First-principles data

According to r2SCAN+rVV10, the band of the O-H stretch of hydrogen-bonded OH bonded to Hf (one mode per cell) at the reacting site before the step O-Hf(C5H5)(OH)2* + H2O → O-Hf(OH)3* + CpH (earlier: HfCp(NMe2)3 binds at O-H and loses NMe2 as HNMe2, then H2O replaces the grafted group's NMe2 with OH, releasing HNMe2 (twice)) on hydroxylated α-cristobalite SiO₂(101) (single silanols, 4.9 OH/nm²) (1.6 nm² cell) (remark: such values missed their lab check in r2SCAN+rVV10) has an ω_harm of 3668 cm⁻¹ and a ν̃_harm with H replaced by ²H of 2674 cm⁻¹.